DFT results

Cr at the Σ3 (112)[1-10] symmetric tilt grain boundary in fcc Rh, one solute atom per 0.71 nm² by RPBE (remark: the same calculation in r2SCAN missed its lab check) => min E_seg vs. substitutional solute in bulk Rh (E_seg < 0: segregation favored) 0.02 eV